First-principles data

[PBEsol] AuGa in Pnma, No. 62, (001) slab, 12.6 Å film (remark: doubtful): average DOS within approximately ±0.2 eV of the Fermi level = 0.333 states/eV per atom